Computed values

CoFe4B12N12Se3S2 (C2/m) by r2SCAN meta-GGA → largest atomic magnetic moment 2.82 Bohr magnetons, μ_0M 0.05 T
Co12Ni10GeB6 (Fm-3m) by r2SCAN meta-GGA → largest atomic magnetic moment 1.62 Bohr magnetons, μ_0M 0.90 T, absolute spin polarisation at the Fermi level 56 %, energetic preference for ferromagnetism over the lowest-lying alternative ordering 49.9 meV per magnetic atom
RhVS4 (P-1) by r2SCAN+rVV10 → largest atomic magnetic moment 1.63 Bohr magnetons, μ_0M 0.00 T, absolute spin polarisation at the Fermi level 0.00 %
BiInNbTe5 (P1) by r2SCAN+rVV10 (remark: the magnetic order is undecided) → largest atomic magnetic moment 0.13 Bohr magnetons, μ_0M 0.00 T, absolute spin polarisation at the Fermi level 6 %, energetic preference for ferromagnetism over the lowest-lying alternative ordering 2 meV per magnetic atom